According to r2SCAN+D3(BJ), LiH3NBr (space group P21) has a CBM effective mass of 0.44 mₑ.